Calculated properties

| crystal | case | theory | Si–N_LG distance (LG: leaving group) [Å] | magnitude of the imaginary wavenumber [1/cm] | length of the partially formed Si-O bond [Å] | angle between the incoming and leaving groups at the reaction center [degrees] |
|---|---|---|---|---|---|---|
| third transition state in the aqueous cleavage of the Si-N bond of Si(NH2)3-N(CH3)2 (a cluster model of SiCN) by water (helped by H3PO4) | 3 further explicit waters, etchant at 1 mol/L, associative path; at this point: Si-O forms and H transfer | B3LYP-D4/C-PCM | 1.984 | 144 | 2.406 | 96 |
| the first transition state in the aqueous cleavage of the Si-N bond of Si(OH)3-NHSiH3 (a cluster model of silicon nitride) by water (helped by ethylenediamine) | 3 further explicit waters, etchant at 1 mol/L, associative path; at this point: Si-O forms and H transfer | B3LYP-D4/C-PCM | 1.741 | 431 | 1.953 | 87 |